Calculated properties

[SevenNet-l3i5 (machine-learned potential)] Y2Pd6B in P4/mmm, neutral Pd vacancy (13-fold site), 36-atom cell, from the pure elements: defect formation enthalpy ΔHf = 1.74 eV